First-principles data

CdAg₂GeSe₂Te₂ (No. 5) | DFT-LDA (remark: without LO-TO splitting) | highest optical phonon frequency at Γ 252 cm-1
chloromagnesite (magnesium chloride) | PBEsol+D3(BJ) (remark: without LO-TO splitting) | highest optical phonon frequency at Γ 356 cm-1
BSH (No. 11) | rVV10 (remark: without LO-TO splitting) | highest optical phonon frequency at Γ 2607 cm-1
NiV₂O₆ (nickel metavanadate) (No. 12) | PET-OMat-S (machine-learned potential) (remark: doubtful: it relaxed to a cell whose proportions differ from the given one's by over 8%; without LO-TO splitting) | highest optical phonon frequency at Γ 968 cm-1
SrAg2Te2 (P-3m1) | GGA-PBEsol (remark: without LO-TO splitting) | highest optical phonon frequency at Γ 130 cm-1
Mo₂WS₅Te (No. 156) | SevenNet-l3i5+D3(BJ) (machine-learned potential) (remark: without LO-TO splitting) | highest optical phonon frequency at Γ 448 cm-1
CoGeN₂ (No. 194) | vdW-DF2 (remark: without LO-TO splitting) | highest optical phonon frequency at Γ 592 cm-1
ottemannite (tin sesquisulfide) (No. 62) | HSE (remark: without LO-TO splitting) | highest optical phonon frequency at Γ 325 cm-1
hafnium tin antimonide Hf₂SnSb₃ (No. 115), +2.25% (100) biaxial strain, out-of-plane dimension fixed | PET-OMAD-S (machine-learned potential) (remark: without LO-TO splitting) | highest optical phonon frequency at Γ 183 cm-1
Sr₂SH₂ (No. 139), lattice fixed to that of Ba₂SH₂ | GGA-PBEsol (remark: without LO-TO splitting) | highest optical phonon frequency at Γ 832 cm-1
ordered CaIn₀.₅Ga₀.₅N (No. 99), P = 3 GPa | GGA-PBEsol (remark: without LO-TO splitting) | highest optical phonon frequency at Γ 706 cm-1
RhNaRb₂I₄Br₂ (No. 12), P = 4 GPa | GGA-PBEsol (remark: without LO-TO splitting) | highest optical phonon frequency at Γ 296 cm-1
SnSi₂O₆ (No. 46) | MACE-MPA-0 (machine-learned potential) (remark: without LO-TO splitting) | highest optical phonon frequency at Γ 1101 cm-1
Mn-Fe compound MnFe₂ (No. 63), +2.4% (100) biaxial strain, out-of-plane dimension fixed | MEAM (force field) (remark: without LO-TO splitting) | highest optical phonon frequency at Γ 217 cm-1
ordered Sr₀.₂₅Ca₀.₇₅O (No. 221), (001) in-plane biaxial strain of +2% | r²SCAN (remark: without LO-TO splitting) | highest optical phonon frequency at Γ 420 cm-1
CdBaOSe (No. 186), (0001) in-plane biaxial strain of -0.75% | r²SCAN+D4 (remark: without LO-TO splitting) | highest optical phonon frequency at Γ 518 cm-1
Sr-Au-Al-Sn compound SrAu₂AlSn (No. 44) | PET-OMat-S (machine-learned potential) (remark: without LO-TO splitting) | highest optical phonon frequency at Γ 323 cm-1
Li-Al compound Li₂Al (No. 63) | GGA-PBEsol (remark: without LO-TO splitting) | highest optical phonon frequency at Γ 405 cm-1
Ag-Cu-Zn compound Ag₂CuZn (No. 99) | PET-MAD-S 1.6 (machine-learned potential) (remark: without LO-TO splitting) | highest optical phonon frequency at Γ 190 cm-1
strontium rhenium fluoride SrReF₆ (No. 148) | r²SCAN (remark: without LO-TO splitting) | highest optical phonon frequency at Γ 654 cm-1
KGaTe2 (I-42d) | GGA-PBEsol (remark: without LO-TO splitting) | highest optical phonon frequency at Γ 213 cm-1
calcium palladium silicide Ca₂Pd₃Si (No. 166), (112̄0) in-plane biaxial strain of +1% | r²SCAN (remark: without LO-TO splitting) | highest optical phonon frequency at Γ 258 cm-1
vanadium niobium molybdenum phosphide VNbMoP₃ (No. 146), (0001) in-plane biaxial strain of +1.6% | SevenNet-0 (machine-learned potential) (remark: without LO-TO splitting) | highest optical phonon frequency at Γ 324 cm-1
Mo-Rh-Al compound Mo₂RhAl (No. 123) | GGA-PBEsol (remark: without LO-TO splitting) | highest optical phonon frequency at Γ 324 cm-1
ordered Cs₁.₅K₀.₅S (No. 115) | PET-OMAD-S (machine-learned potential) (remark: without LO-TO splitting) | highest optical phonon frequency at Γ 174 cm-1
ordered ZrPtGe₀.₅Si₀.₅ (No. 160) | GGA-PBEsol (remark: without LO-TO splitting) | highest optical phonon frequency at Γ 288 cm-1
Mg3Y3IrSi2 (P-62m) | GGA-PBEsol (remark: without LO-TO splitting) | highest optical phonon frequency at Γ 324 cm-1
strontium chromium niobium oxide Sr₂CrNbO₆ (No. 12), P = 2 GPa | GGA-PBEsol (remark: not the ground state; without LO-TO splitting) | highest optical phonon frequency at Γ 814 cm-1
CsKSb2O4 (C2) | r²SCAN (remark: without LO-TO splitting) | highest optical phonon frequency at Γ 623 cm-1
Ca-La-Zn compound CaLa₂Zn (No. 123), (100) in-plane biaxial strain of +1.6% | PET-OMat-S (machine-learned potential) (remark: without LO-TO splitting) | highest optical phonon frequency at Γ 131 cm-1
ordered Cd₀.₂₅Mg₀.₇₅S (No. 25) | PBEsol+D3(BJ) (remark: without LO-TO splitting) | highest optical phonon frequency at Γ 366 cm-1
C (carbon) (No. 227) | AIREBO (force field) (remark: without LO-TO splitting) | highest optical phonon frequency at Γ 1628 cm-1; vs measured: highest zone-centre phonon 1332 cm⁻¹ (diamond, single crystal, T2g, Raman)